cadmium(II) oxide, 2D sheet | DFT-PBEsol | E_vac − EF 4.8 eV
TaMoSe4, sheet, -1% uniaxial strain in its plane, at right angles to a shortest lattice vector | DFT-r2SCAN | E_vac − EF 5.6 eV
GaSbSe3, sheet, +2% biaxial strain in its plane | DFT (LDA) | E_vac − EF 4.5 eV
ReHfS₂Se₂, 2D sheet | DFT-PBE (remark: doubtful) | E_vac − EF 5.7 eV
zirconium(IV) telluride, 2D sheet | DFT-HSE06 (remark: doubtful: this k-mesh is coarse for a metal) | E_vac − EF 4.9 eV
SnHfSe₂Te₂, 2D sheet, εyy = +4%, other strain components zero, y in-plane and ⊥ shortest lattice vector | DFT-PBEsol (remark: doubtful) | E_vac − EF 5.6 eV
ReMoS₂Se₂, 2D sheet | MS2 | E_vac − EF 4.4 eV
BiFeSbTe₄, 2D sheet | DFT-PBE | E_vac − EF 4.4 eV
ReMoS₄, 2D sheet | DFT-PBEsol | E_vac − EF 4.5 eV
niobium disulphide, 2D sheet | DFT-r2SCAN | E_vac − EF 6.2 eV
Cd₄SSeTe₂, 2D sheet | rev-vdW-DF2 (remark: doubtful) | E_vac − EF 5.2 eV
Mo₂VTaSe₈, 2D sheet | DFT (LDA) (remark: doubtful) | E_vac − EF 5.7 eV